DFT results

Calculations on SrCu2AsSb (space group No. 129) with r2SCAN meta-GGA yield a volume per atom of 20.5 Å^3/atom.

With PET-OMat-S (machine-learned potential), we obtain for FeCo3N4 (space group No. 215) a volume per atom of 9.5 Å^3/atom.

Calculations on ScVB4 (space group No. 191) with r2SCAN meta-GGA yield a volume per atom of 8.8 Å^3/atom.

Calculations on ordered ScTe0.5Se0.5 (space group No. 166) with r2SCAN meta-GGA yield a volume per atom of 22.8 Å^3/atom.

With DFT (PBEsol), we obtain for ordered Cd0.25Mg0.125Hg0.375Zn0.25S (space group No. 5) a volume per atom of 23.2 Å^3/atom.

With HSE06 hybrid DFT, we obtain for Cs2PbBrI3 (space group No. 71) a volume per atom of 52.4 Å^3/atom.

With DFT (PBEsol), we obtain for Co2Pt3 (space group I4/mmm) a volume per atom of 13.4 Å^3/atom.

With r2SCAN meta-GGA, we obtain for Ba5Cd6 (space group P-6m2) a volume per atom of 36.3 Å^3/atom.

With PET-OMat-S (machine-learned potential), we obtain for Mg2Zn3SSe4 (space group R3m) a volume per atom of 24.2 Å^3/atom.

With DFT (PBEsol), we obtain for ordered W0.25Mo0.75P1.5As0.5 (space group No. 8) a volume per atom of 14.9 Å^3/atom.

Calculations on InGaB2As4 (space group Cm) with MACE-MPA-0+D3(BJ) (machine-learned potential) yield a volume per atom of 18.9 Å^3/atom.

With r2SCAN meta-GGA, we obtain for PtCoNi2B4 (space group No. 6) a volume per atom of 8.6 Å^3/atom.